- bixbyite In$_{2}$O$_{3}$ [Ia$\bar{3}$, cubic], $\mathrm{O_{i}}$-$\mathrm{W_{In}}$ associate, minimum-energy configuration at every charge state: DD-r2SCAN (remark: not checked against measurements) lowest principal value of the elastic dipole (positive if it expands the crystal) (charge +1, Fermi level at the valence band top) -2.7 eV, middle principal value of the elastic dipole (positive if it expands the crystal) (charge +1, Fermi level at the valence band top) 3.0 eV, highest principal value of the elastic dipole (positive if it expands the crystal) (charge +1, Fermi level at the valence band top) 4.5 eV